Computed values

crystal; space group; functional; remark; formation energy [eV/atom]
SrCa4Bi2O2; Pmm2; MACE-MPA-0 (machine-learned potential); -; -1.82
SnCdCu2S2Te2; C2; DFT-LDA; doubtful: it includes the strain energy of another functional's geometry; -0.31
MgRbK3As2; R3m; WC; doubtful: it includes the strain energy of another functional's geometry; -0.39
Ga2B2AsP3; Pm; HSE; -; -0.24
BaZnAsF; P4/nmm; PET-MAD-S 1.6 (machine-learned potential); -; -2.15
PdK2H6; Fm-3m; GGA-PBEsol; -; -0.29
SnMgPb2Te4; R3m; PET-MAD-S 1.6 (machine-learned potential); -; -0.57
AuNaP2; Cm; TM; doubtful: the cell isn't fully relaxed; -0.19
Sc2NiZn3; R-3m; HSE; doubtful: it includes the strain energy of another functional's geometry; -0.37
TaMoCN; P31m; r²SCAN; -; -0.63
ZnAuYLa; P4mm; WC; -; -0.57
Ga2Al2PN3; R3m; PET-MAD-S 1.6 (machine-learned potential); -; -0.84